r2SCAN meta-GGA predicts that Mn2CoAl (space group F-43m) has a 400–700 nm absorption cross section per volume of a sphere in water in the small-particle limit of 9.5 μm²/μm³ and a 700–1350 nm absorption cross section per volume of a sphere in water in the small-particle limit of 2.7 μm²/μm³.
r2SCAN meta-GGA gives Sc5Cu2 (space group C2/c) a R at λ = 450 nm of 46 %, a R at λ = 550 nm of 54 %, a R at λ = 633 nm of 55 % and a R at λ = 650 nm of 56 %.
r2SCAN meta-GGA predicts that SrCuSi2 (space group Pnma) has a density of electronic states at ε_F of 0.30 per eV per atom.
r2SCAN meta-GGA gives Hf2CuZn (space group Amm2) a colour parameter L* of 76, an a* (CIELAB colour) of -1, a yellowness (b*) of 7 and a C* (CIELAB color) of 7.
r2SCAN+rVV10 predicts that C17H11Cl2N3O (space group P-1) has an average electron effective mass of 4.90 m0.
r2SCAN meta-GGA predicts that Ca3Ga4Al7 (space group C2/m) has a Ga–Al nearest-neighbor distance of 2.57 angstrom and a Ca–Ga nearest-neighbor distance of 3.07 angstrom.
r2SCAN meta-GGA predicts that Cu2PdSiS4 (space group I-42m) has an Im ε_inter at ħω = 0.5 eV of 31, an Im ε_inter at ħω = 0.75 eV of 24, an Im ε_inter at ħω = 1 eV of 16, an Im ε_inter at ħω = 1.25 eV of 7.4, an Im ε_inter at ħω = 1.5 eV of 6.4 and an Im ε_inter at ħω = 2 eV of 1.2.
r2SCAN+rVV10 gives Sr6AsP2 (space group Pnnm) a slope of ln(magnetic moment) vs. ln(volume) of -0.03 and a bulk modulus of 26.6 GPa.